Calculated properties

1. orthorhombic WReO₄ [P2₁2₁2]: r2SCAN+U with the gap of HSE06, with independent particles film's extinction coefficient k at 365 nm 1.57, film's refractive index n at 365 nm 3.08
2. monoclinic LiLuTaN₃(131) [C2]: r2SCAN surface energy 1.16 J/m2